{"formula": "tetragonal scandium indium nitride Sc4InN5", "sg": "#139", "xc": "r2SCAN meta-GGA", "remark": "without LO-TO splitting", "highest Γ-point phonon frequency [1/cm]": 648}
{"formula": "tetragonal Ge2ZrTiO6", "sg": "#107", "xc": "DFT (PBEsol)", "remark": "without LO-TO splitting", "highest Γ-point phonon frequency [1/cm]": 842}
{"formula": "rhombohedral GaBAs2", "sg": "#160", "case": "+1% biaxial strain in the (10-10) plane", "xc": "CHGNet 0.3.0 (machine-learned potential)", "remark": "without LO-TO splitting", "highest Γ-point phonon frequency [1/cm]": 476}
{"formula": "CdZnSeTe", "sg": "R3m", "case": "-1.6% biaxial strain in the (0001) plane", "xc": "DFT (PBE)", "remark": "without LO-TO splitting", "highest Γ-point phonon frequency [1/cm]": 198}